- Ge5C (P3m1), neutral H interstitial defect, C-rich limit, 24-atom supercell: DFT-PBEsol E_f -0.50 eV
- Pb2TiNbO6 (P4/mmm), neutral O vacancy (next to 2 Nb), 30-atom cell, from the pure elements: DFT-PBE (remark: doubtful: it includes the strain energy of another functional's geometry) E_f 5.23 eV
- lanthanum nickel silicide LaNiSi (I41md), neutral Ni self-interstitial, 30-atom supercell, elemental reference states: DFT (LDA) E_f -0.12 eV
- hafnium orthosilicate (Cmmm), neutral O-site vacancy (next to 1 Si), 24-atom supercell, elemental reference states: DFT-PBE (remark: doubtful) E_f 6.08 eV
- Ge4N4OS (Cm), neutral Ge self-interstitial, 30-atom supercell, elemental reference states: DFT (r2SCAN) (remark: doubtful: it includes the strain energy of another functional's geometry) E_f 3.47 eV
- Cu3Pt intermetallic (Pm-3m), neutral Pt-site vacancy, Cu-rich limit, 32-atom supercell: DFT-PBEsol E_f 1.49 eV
- tantalum vanadium oxide Ta3VO10 (Amm2), neutral Ta-site vacancy (site 3 of 3), 28-atom supercell, elemental reference states: WC (remark: doubtful: it includes the strain energy of another functional's geometry) E_f 17.58 eV
- yttrium scandium gallium nitride Y2ScGaN4 (R3m), neutral Y-site vacancy (site 1 of 2), 32-atom supercell, elemental reference states: MACE-MPA-0 (machine-learned potential) E_f 6.50 eV
- tungsten mononitride (P63/mmc), neutral W-site vacancy (site 1 of 2), W-rich limit, 32-atom supercell: DFT-PBEsol E_f -0.21 eV
- AlGa2P2As (P3m1), neutral Al self-interstitial, 24-atom supercell, elemental reference states: DFT-PBEsol (remark: doubtful) E_f 3.47 eV
- VWS2Se2 (P3m1), neutral Se antisite on the S site (next to 3 V), 24-atom supercell, elemental reference states: DFT-PBE (remark: doubtful: it includes the strain energy of another functional's geometry) E_f 0.50 eV
- strontium copper antimonide SrCu2Sb2 (P4/nmm), neutral Cu-site vacancy (4-fold site), 30-atom supercell, elemental reference states: DFT (r2SCAN) (remark: doubtful: it includes the strain energy of another functional's geometry) E_f 0.19 eV
- LiIO3 (P63), neutral Li vacancy, 30-atom cell, from the pure elements: SevenNet-l3i5 (machine-learned potential) E_f 4.32 eV
- tantalum molybdenum sulfide TaMo3S8 (P-6m2), neutral H interstitial defect, 36-atom supercell, elemental reference states: PBE+D3(BJ) E_f 1.32 eV
- Hg3Li intermetallic (P63/mmc), neutral Li antisite on the Hg site, Li-rich limit, 24-atom supercell: PBE+D4 (remark: doubtful: it includes the strain energy of another functional's geometry) E_f -0.54 eV
- NbTaTi2Si4 (Pmmm), neutral Nb-on-Si antisite (site 2 of 2), 32-atom cell, from the pure elements: DFT (r2SCAN) E_f 1.01 eV
- tantalum monocarbide (P63mc), neutral C-site vacancy (site 2 of 2), Ta-rich limit, 32-atom supercell: DFT (r2SCAN) (remark: doubtful: it includes the strain energy of another functional's geometry) E_f 1.60 eV
- InGa2As3 (Cm), neutral Ga vacancy, 30-atom cell, from the pure elements: DFT-PBE E_f 3.19 eV
- hafnium titanium platinum selenide HfTiPtSe6 (P3m1), neutral Pt antisite on the Ti site, 36-atom supercell, elemental reference states: PBE+D3(BJ) E_f 2.67 eV
- ordered AlSb0.5P0.5 (P-4m2), neutral Sb-site vacancy, 32-atom supercell, elemental reference states: DFT-PBE E_f 2.30 eV
- ordered Zr0.5Ti0.5S2 (P-3m1), neutral S self-interstitial, 24-atom supercell, elemental reference states: DFT (r2SCAN) (remark: doubtful: it includes the strain energy of another functional's geometry) E_f 2.35 eV
- ordered Sb2Se1.5Te1.5 (P-1), neutral Se antisite on the Te site (6-fold site), 30-atom supercell, elemental reference states: DFT (LDA) E_f -0.28 eV
- zinc-blende GaAs (F-43m), neutral Li interstitial, 32-atom cell, Ga-rich: DFT (LDA) (remark: doubtful: it includes the strain energy of another functional's geometry) E_f -0.11 eV
- chalcopyrite silver indium diselenide, neutral Ag antisite on the Se site, 32-atom supercell, elemental reference states: DFT (LDA) (remark: doubtful: it includes the strain energy of another functional's geometry) E_f 2.55 eV